Calculated properties

1. wurtzite GaN (P63mc), Ca on Ga's site next to S on N's site, charge +1, spin 1/2, about Cs symmetry, nucleus: Ga with 4 N at 1.90 to 2.02 Å, 2.02 Å from the atom with the most spin: r2SCAN on HSE06 geometries quadrupole coupling eQVzz/h of ⁶⁹Ga 29.4 MHz, net spin on the atom (in its Voronoi cell) -0.006 electrons